Simulation summary

amorphous HfO₂ surface with OH at an areal density of 6.7 nm⁻², F atom (bonded to Hf of the surface; accepting an H bond from O) of reacted HF (split into F (on Hf) and H (on O)), adsorbed at an areal density of 0.84/nm² / r2SCAN ΔSCF on r2SCAN+rVV10 geometries (remark: its lab check passed, but had no case like this; one small patch, and a learned potential made the glass; other products may be lower) / F 1s binding energy (referenced to the vacuum level of the adsorbate-free surface, calibrated to one measured line): 688.76 eV